Computed values

La3IrIn (space group Cmmm) / r2SCAN / first-neighbor distance r(La–Ir) 2.75 angstrom / first-neighbor distance r(La–In) 3.41 angstrom
orthorhombic CsF6Pb2Rb (space group Amm2) / r2SCAN / density of states effective mass for electrons 0.72 mₑ / NC (300 K) 1.5e+19 cm^-3 / energy separation between the two lowest conduction bands 0.61 eV / mh 0.84 mₑ / DOS effective mass m*_DOS (holes) 0.82 mₑ / NV (300 K) 1.9e+19 cm^-3
Sr8P5Cl (space group I-4) / r²SCAN+rVV10 / E_form -1.5 eV/atom
tetragonal Mg3Sc4Zr (space group P4/mmm) / r2SCAN / ⟨q_Bader⟩(Sc) 0.86 e / ⟨q_Bader⟩(Mg) -0.69 e / ⟨q_Bader⟩(Zr) -1.38 e
hexagonal GaHfNi (space group P-62c) / r2SCAN / mean Bader basin volume V_Bader of Hf 13.7 Å³ / mean Bader basin volume V_Bader of Ni 16.0 Å³ / mean Bader basin volume V_Bader of Ga 15.8 Å³
monoclinic LiN4Sr2Tc (space group P21/m) / r2SCAN / elastic stiffness constant C11 183 GPa / elastic stiffness constant C12 42.3 GPa / elastic stiffness constant C13 57.4 GPa / elastic stiffness constant C22 162 GPa / elastic stiffness constant C23 36.9 GPa / elastic stiffness constant C33 129 GPa
Ag6In2Sn (space group P-1) / r2SCAN / EFG Vzz (Sn) 5.26 ×10²¹ V/m² / asymmetry parameter η of the Sn EFG tensor 0.32
AgMgBr4 (space group P-1) / r²SCAN+rVV10 / hole effective mass at 10° from the c axis 2.3 mₑ / hole mass 8° off [1−10] 4.6 mₑ / valence-band hole effective mass at an angle of 31° to the reciprocal axis a* 9.8 mₑ
monoclinic B2Eu3F3O6 (space group C2/c) / r²SCAN shifted to the HSE06 gap / refractive index at 589 nm in a direction 10° from the a axis 1.95 / refractive index nb at 589 nm 1.97 / principal refractive index at 589 nm (axis nearly normal to the ab plane) 2.30
orthorhombic NiPt (space group Cmmm) / r2SCAN / mean Bader basin volume V_Bader of Ni 10.9 Å³ / mean Bader basin volume V_Bader of Pt 15.7 Å³
monoclinic Li3O6Rh2Tl (space group C2/m) / r2SCAN / per-atom electron population of the occupied Tl(6s) states 0.9 / thallium 6s band centre (filled states only, valence band top at zero) -5.77 eV / per-atom electron population of the occupied Tl(6p) states 0.7 / thallium 6p band centre (filled states only, valence band top at zero) -4.89 eV / per-atom electron population of the occupied Rh(4d) states 7.3 / rhodium 4d band centre (filled states only, valence band top at zero) -2.17 eV
Ca2PtScO6 (space group P21/c) / r2SCAN / cell volume per atom 12 Å^3/atom